DFT results

Calculations on wurtzite ZnO with Ca on 25% of the cation sites ((0001) film at +2% biaxial strain, one quasi-random Zn36Ca12O48 cell, single domain) with LDA (remark: the same calculation in r2SCAN+rVV10 missed its lab check) yield a piezoelectric constant d33,f of a clamped film (along its normal) of 15.11 pm/V.

With LDA, we obtain for polar orthorhombic (Pca21) ZrO2 with Si on 3.12% of the cation sites and Ce on 3.12% of the cation sites (mechanically free, single Zr30SiCeO64 SQS, monodomain, long axis as 1, polarization as 3, sign of P taken from the fluorite reference) (remark: not checked against measurements) a piezoelectric constant d33,f of a clamped film (along c) of -5.26 pm/V.

Calculations on Sc-doped polar orthorhombic ZrO2 (Pca2₁) with Sc on 12.5% of cation sites and charge-compensating vacancies on 3.12% of O sites (ε_biax = 0%, (111) film, one Zr28Sc4O62 SQS, monodomain, axes: 1 long, 3 along P (P = 0 in fluorite)) with LDA (remark: not checked against measurements; the polar phase is strongly distorted; functionals disagree widely) yield a piezoelectric constant d33,f of a clamped film (along its normal) of 5.03 pm/V.

With r2SCAN+rVV10, we obtain for wurtzite ZnO with Na on 16.7% of the cation sites and Y on 16.7% of the cation sites (stress-free, one quasi-random Zn32Na8Y8O48 cell, single domain) (remark: this method missed its lab check; functionals disagree widely) a piezoelectric constant d33,f of a clamped film (along c) of 11.94 pm/V.